First-principles data

compound	symmetry	case	theory	remark	energy of formation [eV]
Sc3Al2N5 (scandium aluminum nitride)	R-3m	neutral Al_{Sc} (site 2 of 2), 40-atom supercell, referenced to the pure elements	DFT-PBE	-	1.84
TiTaSi4 (titanium tantalum silicide)	Amm2	neutral V_{Si} (site 2 of 4), 30-atom supercell, referenced to the pure elements	DFT-r2SCAN	-	-0.67
cubic perovskite rubidium calcium fluoride	-	neutral V_{F}, 40-atom supercell, referenced to the pure elements	DFT-r2SCAN	-	6.78
Sn2SiGeO8	Immm	neutral Sn vacancy, 24-atom cell, from the pure elements	SevenNet-l3i5 (machine-learned potential)	-	10.01
Cu6PAs	P4/mmm	neutral V_{Cu} (next to 8 Cu and 4 P), 32-atom supercell, referenced to the pure elements	MACE-MPA-0 (machine-learned potential)	-	0.10
La8Te (lanthanum telluride)	P-62m	neutral V_{La} (12-fold site), Te-rich environment, 27 atoms per supercell	SevenNet-0 (machine-learned potential)	-	0.45
Ge2Si5C	Pmm2	neutral Si vacancy (site 3 of 3), 32-atom cell, from the pure elements	DFT-PBEsol	-	2.32
In2GaAlO6	P-6m2	neutral Ga-on-In antisite, 30-atom cell, from the pure elements	DFT-PBEsol	-	-0.43
GeIn2Te4	-	neutral Te-on-In antisite in a sheet, 28-atom cell, from the pure elements	PET-MAD-S 1.6 (machine-learned potential)	doubtful: the cell's symmetry or starting geometry may have kept it from a lower structure	1.28
Al3GaN4 (aluminum gallium nitride)	Pm-3m	neutral V_{N} (next to 4 Al and 2 Ga), 32-atom supercell, referenced to the pure elements	DFT-PBEsol	-	4.73
Al-Cd compound Al2Cd	I4/mmm	neutral V_{Cd}, Cd-rich environment, 27 atoms per supercell	DFT-r2SCAN	doubtful: it includes the strain energy of another functional's geometry	0.51
SnSi3Ge4	I212121	neutral V_{Si} (site 1 of 3), 32-atom supercell, referenced to the pure elements	DFT (LDA)	doubtful: it includes the strain energy of another functional's geometry	2.76
Al2AsSb	R3m	neutral Al-on-Sb antisite, 28-atom cell, from the pure elements	PBEsol+D3	doubtful: it includes the strain energy of another functional's geometry	2.52
ZrSi2-type hafnium disilicide	-	neutral H_{i}, Hf-rich environment, 30 atoms per supercell	PET-MAD-S 1.6 (machine-learned potential)	-	1.04
WNbS2Se2	P3m1	neutral V_{Se} (next to 3 Nb), 24-atom supercell, referenced to the pure elements	DFT (LDA)	doubtful: it includes the strain energy of another functional's geometry	2.40
Cu-Au-Sn compound CuAuSn	I4/mmm	neutral Au_{Cu}, 30-atom supercell, referenced to the pure elements	DFT-r2SCAN	doubtful: it includes the strain energy of another functional's geometry	0.30
HfZrSi2O8	I-4m2	neutral O vacancy (site 1 of 2), 36-atom cell, from the pure elements	DFT-PBE	-	5.59
Ag-Cu-Al compound AgCuAl	Imm2	neutral V_{Cu}, 27-atom supercell, referenced to the pure elements	DFT-r2SCAN	doubtful: it includes the strain energy of another functional's geometry	0.36
CdHgTe2 (cadmium mercury telluride)	R3m	neutral Hg_{Te} (next to 1 Cd and 3 Hg), 28-atom supercell, referenced to the pure elements	MACE-MPA-0 (machine-learned potential)	-	1.56
Ti2CuAl	Pmmm	neutral Cu-on-Al antisite, 32-atom cell, from the pure elements	WC	doubtful: it includes the strain energy of another functional's geometry	0.84
Bi2InSbTe6	-	neutral V_{Te} (site 5 of 6) in a sheet, 20-atom supercell, referenced to the pure elements	DFT-PBEsol	-	0.98
TaMoS3Se	P3m1	neutral V_{Mo}, 24-atom supercell, referenced to the pure elements	PBE+D3(BJ)	-	5.54
GaAlN2 (gallium aluminum nitride)	P3m1	neutral Al_{i}, 36-atom supercell, referenced to the pure elements	DFT-PBE	doubtful: it includes the strain energy of another functional's geometry	8.03
FeNi4	I4/m	neutral Fe vacancy, 30-atom cell, Fe-rich	DFT-PBE	-	1.78
CdHgSTe	P3m1	neutral V_{Cd}, (0001) biaxial strain ε = +0.8% (indexed on the ordered crystal's axes), 36 atoms per cell, elemental reference states	PET-OMat-S (machine-learned potential)	-	1.89
Al4PAs3	Pmm2	neutral As-on-Al antisite (next to 4 As), 32-atom cell, from the pure elements	DFT-PBE	-	2.25
SnGeO4	Cmmm	neutral V_{Sn}, 24-atom supercell, referenced to the pure elements	SevenNet-l3i5 (machine-learned potential)	-	10.48
Ti2MnCo	Fm-3m	neutral Ti vacancy, 32-atom cell, from the pure elements	r2SCAN+rVV10	doubtful: it includes the strain energy of another functional's geometry	4.17
CdZnSiO4	I212121	neutral V_{Cd}, 28-atom supercell, referenced to the pure elements	DFT-PBE	doubtful: it includes the strain energy of another functional's geometry	5.45
CoPt2NiSi4 (cobalt platinum nickel silicide)	Pm	neutral V_{Si} (site 2 of 4), 32-atom supercell, referenced to the pure elements	DFT-PBEsol	-	2.75
Rb2O6IBr	R3m	neutral I_{i}, 30-atom supercell, referenced to the pure elements	DFT-r2SCAN	-	2.13
Mg3Zn4S6Se	P1	neutral V_{Mg} (site 2 of 3), 28-atom supercell, referenced to the pure elements	DFT-PBEsol	-	5.69